First-principles data

1. ethylcyclopentadiene dehydrogenation (EtCpH* → EtCp* + H*) on Rh(100), EtCpH: 1-ethylcyclopentadiene: harmonic transition-state theory on optB88-vdW//rev-vdW-DF2 (remark: the same calculation in rev-vdW-DF2 missed its lab check on barriers) lg(k_fwd/s⁻¹) at 200 °C 11.9, lg(k_fwd/s⁻¹) at 300 °C 12.1, lg(k_fwd/s⁻¹) at 400 °C 12.3, log10 of the reverse rate coefficient in s⁻¹ per surface site at 300 °C, for unit coverages of the reacting species 4.1, log10 of the reactive sticking coefficient at 300 °C 0.0